When the reaction [C5H7O2]* + AlMe2(OiPr) → Me* + [C5H7O2]AlMe(OiPr)* (AlMe2(OiPr) = isopropoxodimethylaluminium) at a full inhibitor layer of acetylacetone (enol) (bound by Hacac → C5H7O2* + ½ H2; 2.7 per nm²) on clean W(110) (1.48 nm² of surface per supercell) is calculated with r²SCAN+rVV10 (remark: not checked against measurements; from a constrained structure, not a true saddle), the transition-state level, with the zero of energy at the separated reactants is 0.25 eV and the activation barrier from the adsorbed state is 0.85 eV.

When the reaction Si-O + H2O → Si-OH + H-O of one molecule with one Si-O bond in normal-density amorphous SiO₂ generated by bond switching (attack at the Si of one SiO4 unit, 1.64 Å bond picked for low final-state energy, leaving O shared by 2 Si with a bridging angle of 143°) is calculated with r²SCAN+rVV10 (remark: barely checked against measurements; the glass is a bond-switching model; probably about 0.2 eV too low, to judge by coupled cluster on molecules), the ETS (vs. free gas + empty glass) is 0.69 eV and the transition-state energy above the molecule's lowest state beside the bond is 1.03 eV.

We ran r²SCAN+rVV10 on the reaction Ru(tmm)(CO)3 → Ru(tmm)(CO)2* + CO* (Ru(tmm)(CO)3 = tricarbonyl(trimethylenemethane)ruthenium) at a full inhibitor layer of methanesulfonic acid (bound by MeSO3H → CH3SO3* + ½ H2; 5.7 per nm²) on clean Ru(0001) (1.57 nm² of surface per supercell) (remark: not checked against measurements; a structure isn't fully relaxed; an inhibitor lifts off the surface, over an unknown barrier; from a constrained structure, not a true saddle; includes a rearrangement of the surface; the inhibitors move aside, over an unknown barrier) and found that its transition-state level, with the zero of energy at the separated reactants is 4.51 eV, its activation barrier from the adsorbed state is 4.92 eV and its ΔETS, inhibited minus uninhibited surface, each at its best site is 8.45 eV.

We ran optB88-vdW//r²SCAN+rVV10 on the reaction Ru(EtCp)2 → C14H17Ru* + H* (by C-H scission; Ru(EtCp)2 = bis(ethylcyclopentadienyl)ruthenium) on bare Mo(110) (1.12 nm² cell) (remark: r2SCAN+rVV10 missed its lab check on barriers; crowded by its periodic images) and found that its transition-state level, with the zero of energy at the separated reactants is -2.48 eV.

We ran optB88-vdW//r²SCAN+rVV10 on the reaction [C6H4N3]* + MoCl5 → Cl* + [C6H4N3]MoCl4 at a full inhibitor layer of benzotriazole (bound by benzotriazole + NH2* → C6H4N3* + NH3; 3.4 per nm²), less one molecule per cell, on amorphous Si3N4 with 4.3 NH2 and 4.3 NH per nm² (1.16 nm² cell) (remark: not checked against measurements; its edge-sharing tetrahedra may be unusually reactive; one patch of a glass that a learned potential made; the slab has a lower form) and found that its transition-state level, with the zero of energy at the separated reactants is -0.45 eV, its activation barrier from the adsorbed state is 0.99 eV, its E(adsorbed products) − E(separated reactants) is -0.98 eV and its reaction energy between isolated reactants and isolated products is 0.37 eV.

We ran r²SCAN+rVV10 on the reaction OH* + BuSH → SBu* + H2O (BuSH = butanethiol) on wurtzite CoO(0001) with 5.7 bridging OH per nm² (a model of native cobalt oxide) (1.40 nm² of surface per supercell) (remark: this method missed its lab check on barriers) and found that its transition-state level, with the zero of energy at the separated reactants is -1.02 eV.

We ran optB88-vdW//r²SCAN+rVV10 on the reaction Hf(NMe2)4 → C8H23HfN4* + H* (by C-H scission; Hf(NMe2)4 = tetrakis(dimethylamido)hafnium) at a full inhibitor layer of hexanethiol (bound by HexSH → C6H13S* + ½ H2; 6.1 per nm²) on clean Cu(111) (1.48 nm² of surface per supercell) (remark: not checked against measurements; a surface atom is drawn up, over an unknown barrier; an inhibitor lifts off the surface, over an unknown barrier; from a constrained structure, not a true saddle; includes a rearrangement of the surface) and found that its transition-state level, with the zero of energy at the separated reactants is 3.02 eV and its activation barrier from the adsorbed state is 3.65 eV.

We ran rev-vdW-DF2//r²SCAN+rVV10 on the reaction C3H9OSi* + H2 → C3H10OSi + H* at a full inhibitor layer of (dimethylamino)trimethylsilane (bound by SiMe3(NMe2) + H* → SiC3H9* + C2H7N; 2.8 per nm²) on Cu₂O(100) with 5.6 bridging OH/nm² (model of native copper oxide) (1.43 nm² of surface per supercell) (remark: r2SCAN+rVV10 missed its lab check on layers' densities and losses; a higher saddle may lie on the way) and found that its transition-state level, with the zero of energy at the separated reactants is 0.87 eV and its highest barrier measured from an on-path minimum is 0.58 eV.

We ran optB88-vdW//r²SCAN+rVV10 on the reaction RuCp2 → C10H9Ru* + H* (by C-H scission, with the H going to the surface's N; RuCp2 = bis(cyclopentadienyl)ruthenium) at a full inhibitor layer of acetic acid (bound by AcOH → C2H3O2* + ½ H2; 5.6 per nm²) on clean TiN (100) facet (1.78 nm² of surface per supercell) (remark: not checked against measurements; a higher saddle may lie on the way) and found that its transition-state level, with the zero of energy at the separated reactants is 2.95 eV, its activation barrier from the adsorbed state is 3.58 eV and its ΔETS, inhibited minus uninhibited surface, each at its best site is 2.64 eV.

We ran optB88-vdW//r²SCAN+rVV10 on the reaction O-H* + MoOCl4 → O-MoOCl3* + HCl at a full inhibitor layer of (dimethylamino)trimethylsilane (bound by SiMe3(NMe2) + H* → SiC3H9* + C2H7N; 2.7 per nm²) on amorphous Al₂O₃ film surface with an areal OH density of 7.2/nm² (1.11 nm² of surface per supercell) (remark: not checked against measurements; one patch of a glass that a learned potential made; the slab has a lower form) and found that its transition-state level, with the zero of energy at the separated reactants is 0.42 eV, its activation barrier from the adsorbed state is 1.34 eV, its ΔETS, inhibited minus uninhibited surface, each at its best site is 1.62 eV, its E(adsorbed products) − E(separated reactants) is 0.25 eV and its reaction energy between isolated reactants and isolated products is 0.24 eV.

When the reaction P-O + H2O → P-OH + H-O of one molecule with one P-O bond in phosphorus-doped oxide (PSG) with 1 P per 8 Si (Si₃₂P₄O₇₄ cell) (at one 1.58 Å bond picked for a low transition state and for a low product, with the attacked P bonded to 4 O, and the leaving O to 1 P and 1 Si at an angle of 147° to the bond) is calculated with r²SCAN+rVV10 (remark: barely checked against measurements; the glass is a bond-switching model; probably about 0.2 eV too low, to judge by coupled cluster on molecules; the highest of 2 saddles; the H passes by way of another atom; a higher saddle may lie on the way), the ETS (vs. free gas + empty glass) is 0.69 eV and the transition-state energy above the molecule's lowest state beside the bond is 1.27 eV.

When the reaction MoO2Cl2 → MoOCl2* + O* at a full inhibitor layer of 3-hexyne (bound by hexyne → C6H9* + H*; 2.6 per nm²) on clean TiSi₂(001) with the C54 structure (1.57 nm² of surface per supercell) is calculated with optB88-vdW//r²SCAN+rVV10 (remark: not checked against measurements; from a constrained structure, not a true saddle; its electronic state is in doubt; the slab has a lower form), the transition-state level, with the zero of energy at the separated reactants is -2.03 eV, the activation barrier from the adsorbed state is 0.92 eV and the ΔETS, inhibited minus uninhibited surface, each at its best site is 2.91 eV.

We ran rev-vdW-DF2//r²SCAN+rVV10 on the reaction RuCp2 → Ru(C5H5)* + C5H5* (RuCp2 = bis(cyclopentadienyl)ruthenium) on clean Pt(111) (1.07 nm² of surface per supercell) (remark: r2SCAN+rVV10 missed its lab check on barriers; a higher saddle may lie on the way; its electronic state is in doubt) and found that its transition-state level, with the zero of energy at the separated reactants is -1.58 eV.

We ran optB88-vdW//r²SCAN+rVV10 on the reaction O-H* + Hf(MeCp)2Me2 → O-Hf(MeCp)2Me* + CH4 (Hf(MeCp)2Me2 = dimethylbis(methylcyclopentadienyl)hafnium) at a full inhibitor layer of aniline (bound by aniline + OH* → C6H6N* + H2O; 4.2 per nm²) on amorphous HfO₂ film surface with an areal OH density of 6.7/nm² (1.19 nm² of surface per supercell) (remark: not checked against measurements; from a constrained structure, not a true saddle; one patch of a glass that a learned potential made) and found that its transition-state level, with the zero of energy at the separated reactants is 4.19 eV and its ΔETS, inhibited minus uninhibited surface, each at its best site is 4.78 eV.

When the reaction Si-N + NH3 → Si-NH2 + H-N of one molecule with one Si-N bond in hydrogenated amorphous silicon carbonitride (SiCN:H) with 21% H (modelled as Si46N32C26H28) (lowest found in a search over such bonds) is calculated with rev-vdW-DF2 on r²SCAN+rVV10 geometries (remark: barely checked against measurements; the glass is a bond-switching model; this glass's gap and easiest reactions may be those of defects; probably about 0.2 eV too low, to judge by coupled cluster on molecules; the molecule may have easier ways to react), the ETS (vs. free gas + empty glass) is 0.06 eV.

When the reaction Al-O + H2O → Al-OH + H-O of one molecule with one Al-O bond in amorphous Al3O3N (at one 1.85 Å bond picked for a low transition state, with the attacked Al bonded to 4 O and 1 N, and the leaving O to 3 Al at angles of 132° and 139° to the bond) is calculated with PBE0-D3(BJ) on r²SCAN+rVV10 geometries (remark: barely checked against measurements; a learned potential made the glass; other bonds change too; probably about 0.2 eV too low, to judge by coupled cluster on molecules; the search is unsure in glasses with a metal; a higher saddle may lie on the way), the ETS (vs. free gas + empty glass) is 0.04 eV.

We ran HSE06-D3(BJ)//r²SCAN+rVV10 on the reaction O-H* + Hf(NMe2)4 → O-Hf(NMe2)3* + HNMe2 (Hf(NMe2)4 = tetrakis(dimethylamido)hafnium) at a full inhibitor layer of acetylacetone (enol) (bound by Hacac + OH* → C5H7O2* + H2O; 3.0 per nm²) on hydroxylated ZrO₂(1̄11) in the monoclinic phase, with 4.5 bridging OH/nm² (1.33 nm² of surface per supercell) (remark: not checked against measurements; a higher saddle may lie on the way; an unconfirmed saddle) and found that its transition-state level, with the zero of energy at the separated reactants is 2.15 eV, its activation barrier from the adsorbed state is 2.80 eV and its ΔETS, inhibited minus uninhibited surface, each at its best site is 4.85 eV.